[r2SCAN+rVV10] ordered Ge₀.₈₇₅Si₀.₁₂₅O₂ in Cmmm: electrons' distance to the next band at their edge = 2.27 eV, holes' least distance to the next band, among the states near their edge = 0.21 eV, hole mass in the lightest direction = 1.27 mₑ, hole mass in the heaviest direction = 3.13 mₑ, distance from the holes' edge to the other spin's = 0.00 eV, holes' distance to the next band at their edge = 0.66 eV
[r2SCAN+rVV10] Tl₂Al(BO₃)₃ in C2/c: electrons' distance to the next band at their edge = 0.99 eV, holes' least distance to the next band, among the states near their edge = 0.00 eV, hole mass in the lightest direction = 1.35 mₑ, hole mass in the heaviest direction = 42.57 mₑ, distance from the holes' edge to the other spin's = 0.00 eV, holes' distance to the next band at their edge = 0.13 eV